First-principles data

Formula & Symmetry & Theory & Calculated density [g/cc] & Nearest-neighbor distance averaged over all atoms [angstrom] & Unit-cell parameter a [angstrom] & Length of lattice vector b [angstrom] & Unit-cell edge length c [angstrom] & Angle β between the conventional lattice vectors a and c [deg] \\
\hline
NbTaO$_4$ & #14 & PBE & 8.526 & 2.038 & 5.086 & 5.116 & 5.069 & 93.78 \\